Computed values

When BiN9 (P-1, triclinic) is calculated with r2SCAN meta-GGA, the magnetic moment per atom is 0.00 μB/atom.

When HfRe5Ta4 (P4/mmm, tetragonal) is calculated with r2SCAN meta-GGA, the magnetic moment per atom is 0.00 μB/atom.

When AgInTe4Zn2 (I-4, tetragonal) is calculated with HSE06+D3, the magnetic moment per atom is 0.00 μB/atom.

We ran r2SCAN+U on Fe3Li5O10Sb2 (P1, triclinic) (remark: the magnetic order is undecided) and found that its magnetic moment per atom is 0.20 μB/atom.

When PbSe (Cmcm) is calculated with rev-vdW-DF2, the magnetic moment per atom is 0.00 μB/atom.

When orthorhombic BaI2 is calculated with optB86b-vdW, the magnetic moment per atom is 0.00 μB/atom.

We ran r2SCAN meta-GGA on Ge2Ni4Sc3Si2 (Immm, orthorhombic) and found that its magnetic moment per atom is 0.00 μB/atom.

We ran r2SCAN+U on Ge2O6Ti (C2/c, monoclinic) and found that its magnetic moment per atom is 0.00 μB/atom.

When IrSbSe4 (P21/c) is calculated with r2SCAN+rVV10, the magnetic moment per atom is 0.00 μB/atom.

We ran r2SCAN meta-GGA on Sc3GeN2 (P-3m1) and found that its magnetic moment per atom is 0.00 μB/atom.

When hexagonal InO3Tb (P6_3cm, hexagonal) is calculated with HSE06 hybrid DFT (remark: 4f moments left out), the magnetic moment per atom is 0.00 μB/atom.

We ran r2SCAN meta-GGA on GeIn2Se (I-42d, tetragonal) and found that its magnetic moment per atom is 0.00 μB/atom.

We ran r2SCAN meta-GGA on HOSY (P2_1/m, monoclinic) and found that its magnetic moment per atom is 0.00 μB/atom.

When CCdNb2 (P6_3/mmc, hexagonal) is calculated with r2SCAN meta-GGA, the magnetic moment per atom is 0.00 μB/atom.

We ran r2SCAN meta-GGA on InN2Zr3 (P6_3/mmc, hexagonal) and found that its magnetic moment per atom is 0.00 μB/atom.

When Ba2LaO6Ru (C2/m, monoclinic) is calculated with r2SCAN meta-GGA, the magnetic moment per atom is 0.00 μB/atom.

When Cu3La (Pnma, orthorhombic) is calculated with r2SCAN meta-GGA, the magnetic moment per atom is 0.00 μB/atom.

When Li3AuO3 (P42/mnm) is calculated with r2SCAN meta-GGA, the magnetic moment per atom is 0.00 μB/atom.

When AlAu2Ti (Fm-3m, cubic) is calculated with r2SCAN meta-GGA, the magnetic moment per atom is 0.00 μB/atom.

When ordered Mg0.875Cd0.0625Zn0.0625O (P4/mmm, tetragonal) is calculated with r2SCANh, the magnetic moment per atom is 0.00 μB/atom.

When Ba3O6Se (C2/m, monoclinic) is calculated with r2SCAN meta-GGA, the magnetic moment per atom is 0.00 μB/atom.

When AgCa2Pt (P2_1/m, monoclinic) is calculated with r2SCAN meta-GGA, the magnetic moment per atom is 0.00 μB/atom.

We ran r2SCAN meta-GGA on CeFe4Al8 (I4/mmm) and found that its magnetic moment per atom is 0.02 μB/atom.

When Ba3Bi2NbO9 (C2/m, monoclinic) is calculated with r2SCAN+rVV10, the magnetic moment per atom is 0.00 μB/atom.